orthorhombic Ca3LaP2N (Immm), n-type carriers / HSE06 with spin–orbit coupling / (PF/τ)_max (300 K, abs(S) ≥ 100 μV/K) 3.7 ×10¹⁰ W/(m K² s) / (PF/τ)_max (600 K, abs(S) ≥ 100 μV/K) 9.7 ×10¹⁰ W/(m K² s) / (PF/τ)_max (900 K, abs(S) ≥ 100 μV/K) 21 ×10¹⁰ W/(m K² s)
layered perovskite dipotassium tetrafluorozincate, n-type carriers / HSE06 with spin–orbit coupling / peak τ-scaled power factor σS²/τ at 300 K 3.0 ×10¹⁰ W/(m K² s) / peak τ-scaled power factor σS²/τ at 600 K 8.5 ×10¹⁰ W/(m K² s) / peak τ-scaled power factor σS²/τ at 900 K 15 ×10¹⁰ W/(m K² s)
monoclinic Bi4GeS7 (Cm), n-type carriers / HSE06 with spin–orbit coupling / peak τ-scaled power factor σS²/τ at 300 K 2.5 ×10¹⁰ W/(m K² s) / peak τ-scaled power factor σS²/τ at 600 K 6.6 ×10¹⁰ W/(m K² s) / peak τ-scaled power factor σS²/τ at 900 K 11 ×10¹⁰ W/(m K² s)
monoclinic germanium monoarsenide (C2/m), n-type carriers / r2SCAN with spin–orbit coupling (remark: The undoped crystal's own electrons and holes change the coefficient by 10 μV/K or more up to 10¹⁹ per cm³ at 900 K, and the second set's often at heavier doping and lower temperature too. Those values hang on the gap, and on giving electrons and holes the same relaxation time. r2SCAN usually makes a gap too narrow. HSE06 gives these bands a gap of 0.93 eV) / peak τ-scaled power factor σS²/τ at 300 K 19 ×10¹⁰ W/(m K² s) / peak τ-scaled power factor σS²/τ at 600 K 55 ×10¹⁰ W/(m K² s) / peak τ-scaled power factor σS²/τ at 900 K 98 ×10¹⁰ W/(m K² s)
Mg3PN (P4/mbm), holes / r2SCAN with spin–orbit coupling / (PF/τ)_max (600 K, abs(S) ≥ 100 μV/K) 18 ×10¹⁰ W/(m K² s)
rhombohedral Ba2SrTeO6 (R-3), n-type carriers / r2SCAN with spin–orbit coupling / (PF/τ)_max (300 K, abs(S) ≥ 100 μV/K) 2.8 ×10¹⁰ W/(m K² s) / (PF/τ)_max (600 K, abs(S) ≥ 100 μV/K) 7.7 ×10¹⁰ W/(m K² s) / (PF/τ)_max (900 K, abs(S) ≥ 100 μV/K) 25 ×10¹⁰ W/(m K² s)
Cd(OH)2 (Cm), electrons / r2SCAN with spin–orbit coupling / peak τ-scaled power factor σS²/τ at 300 K 2.4 ×10¹⁰ W/(m K² s) / peak τ-scaled power factor σS²/τ at 600 K 6.7 ×10¹⁰ W/(m K² s) / peak τ-scaled power factor σS²/τ at 900 K 12 ×10¹⁰ W/(m K² s)
pyrite-type ruthenium disulphide, n-type carriers / r2SCAN with spin–orbit coupling (remark: The undoped crystal's own electrons and holes change the coefficient by 10 μV/K or more up to 10¹⁸ per cm³ at 900 K, and the second set's often at heavier doping and lower temperature too. Those values hang on the gap, and on giving electrons and holes the same relaxation time. r2SCAN usually makes a gap too narrow. HSE06 gives these bands a gap of 1.72 eV) / peak τ-scaled power factor σS²/τ at 300 K 2.5 ×10¹⁰ W/(m K² s) / peak τ-scaled power factor σS²/τ at 600 K 6.8 ×10¹⁰ W/(m K² s) / peak τ-scaled power factor σS²/τ at 900 K 12 ×10¹⁰ W/(m K² s)